Simulation summary

Calculations on Li2RhGa in F-43m with PBEsol + Boltzmann transport with electron-phonon scattering (remark: the same calculation in r2SCAN missed its lab check) yield an intrinsic (phonon-limited) resistivity ρ at 295 K of 7.75 micro-ohm cm and an electron mean free path λ at 295 K, from the ρλ product and the phonon-limited resistivity of 12.2 nm.